crystal; symmetry; system; method; remark; result
KSbSn; #186; -; r2SCAN+rVV10; -; "rms displacement at 298 K (K, c) 0.160 Å; rms displacement at 298 K (K, perpendicular to c) 0.173 Å; rms displacement at 298 K (Sn, c) 0.136 Å; rms displacement at 298 K (Sn, perpendicular to c) 0.142 Å; rms displacement at 298 K (Sb, c) 0.146 Å; rms displacement at 298 K (Sb, perpendicular to c) 0.135 Å"
CuSnTi; #186; -; r2SCAN; -; "compliances at 0 K (S11 + S12) 4.82 1/TPa; compliances at 0 K (S13) -3.34 1/TPa; compliances at 0 K (S33) 15.2 1/TPa"
Cr4F11O; #1; -; r2SCAN+U and HSE06; -; highest polar longitudinal frequency 706 cm-1
SrBiFeTiO6; R3; at 300 K; r2SCAN+U; -; "median free path (heat carriers) 46 nm; median speed (heat carriers) 3.0 km/s; median lifetime (heat carriers) 9.9 ps"
C3H4KN7O; #4; mobile electrons; HSE06 with spin–orbit coupling; The electrons are so heavy that they may hop rather than move in bands, which the calculation assumes; "Seebeck coefficient at 300 K (doping 1e+18 per cm³) -667 μV/K; Seebeck coefficient at 300 K (doping 1e+19 per cm³) -469 μV/K; Seebeck coefficient at 300 K (doping 1e+20 per cm³) -275 μV/K; Seebeck coefficient at 300 K (doping 1e+21 per cm³) -114 μV/K"
NbPd4; #87; -; r2SCAN; -; "resistivity rise at 300 K 0.36 % per K; resistivity at 77 K 4.0 μΩ cm; resistivity of 8nm wire along best of three axes at 300 K 39 μΩ cm; current weighted mean free path at 300 K 6.1 nm; Drude lifetime at 300 K 14 fs; electronic thermal conductivity by Wiedemann Franz at 300 K 30 W/(m K)"
HfN3Ti2; #71; -; PBEsol with spin–orbit coupling; -; "electron phonon coupling lambda 0.67; three lowest branches share of lambda 21 %; superconducting temperature 7.4 K; superconducting temperature anisotropic 7.7 K; superconducting temperature by McMillan's formula 8.3 K; superconducting temperature by Allen and Dynes formula 8.5 K"
As3Ti5; #62; -; PBEsol; -; "superconducting temperature at other mu star (0.10) 4.6 K; superconducting temperature at other mu star (0.16) 2.0 K"
BaO3Sr2; #164; -; r2SCAN; -; "thermal pressure at 300 K (a) 3.4 MPa/K; thermal pressure at 300 K (b) 3.4 MPa/K; thermal pressure at 300 K (c) 3.5 MPa/K"
Y3Ag4InS8; R-3m; -; r2SCAN+rVV10; -; "rms displacement along one axis at 298 K (Ag) 0.181 Å; rms displacement along one axis at 298 K (Y) 0.113 Å; rms displacement along one axis at 298 K (In) 0.110 Å; rms displacement along one axis at 298 K (S) 0.113 Å"
GaIrS2Sn; #8; -; r2SCAN; -; "largest Pockels coefficient 5.40 pm/V; largest n3r 197 pm/V; largest n3r over the permittivity along the field 13.1 pm/V"
Ag2Bi2O2SSe; #99; free holes; r2SCAN with spin–orbit coupling; The undoped crystal's own electrons and holes change the coefficient by 10 μV/K or more up to 10¹⁸ per cm³ at 600 K and up to 10¹⁹ at 900 K, and the second set's often at heavier doping and lower temperature too. Those values, of which some even have their sign reversed, hang on the gap, and on giving electrons and holes the same relaxation time. r2SCAN usually makes a gap too narrow. HSE06 gives these bands a gap of 0.92 eV; highest power factor over relaxation time (with a coefficient of at least 100 microvolt per K, 300 K) 18 ×10¹⁰ W/(m K² s)